pyrochlore In2Ir2O7; r²SCAN; ΔHf -1.3 eV atom⁻¹
Rb2AgHg2Cl8 (space group C2/m); r²SCAN+rVV10; Rb-projected mean phonon frequency 73 cm^-1; Ag-projected mean phonon frequency 118 cm^-1; Hg-projected mean phonon frequency 66 cm^-1; Cl-projected mean phonon frequency 155 cm^-1